Simulation summary

When Ta3VO10 in No. 6 ((001)-plane biaxial strain: +2.4%) is calculated with HSE03, the theoretical E_g is 2.70 eV.
We ran GGA-PBEsol on PbSn4Te5 in No. 139 ((100)-plane biaxial strain: +1%) and found that its theoretical E_g is 0.00 eV.
We ran GW (G0W0@PBE) on Ga2B2N3As in No. 25 (at a pressure of 8 GPa) and found that its theoretical E_g is 1.22 eV.
We ran GGA-PBEsol on Ta3WMo3 in No. 160 ((0001)-plane biaxial strain: -1.5%) and found that its theoretical E_g is 0.00 eV.